crystal & case & theory & remark & result \\
\hline
Si (elemental silicon) & Sn$_{Si}$–N$_{i}$ center, charge 0, spin 1/2, about Cs symmetry, nucleus: Si with 1 N at 1.76 Å, 3 Si at 2.32 to 2.65 Å and 1 Sn at 2.63 Å, 2.65 Å from the atom with the most spin & r²SCAN on HSE06 geometries & sensitive to the k-mesh & Voronoi spin population of the atom 0.036 electrons \\
adsorbate-free W(110) paired with AlN(0001) bearing one NH$_2$ or NH$_3$ on each surface Al atom in a 3:1 ratio & initial uptake of tetrakis(dimethylamido)hafnium after the inhibitor 3-hexyne (100 Pa; a layer with a one-molecule gap in each cell wherever it stays), precursor at 10 Pa & transition-state theory on rev-vdW-DF2//r²SCAN+rVV10 (no better than guessing on published processes) & this method missed its lab check on sticking probabilities; first steps on ideal surfaces, not a film's selectivity; this approach missed its lab check on selectivity; uptake on W(110) is rough & log10 of the uptake selectivity for W(110) over AlN (ratio of rates) at 150 °C 1.0; log10 of the uptake selectivity for W(110) over AlN (ratio of rates) at 250 °C 0.3; log10 of the uptake selectivity for W(110) over AlN (ratio of rates) at 350 °C -0.1 \\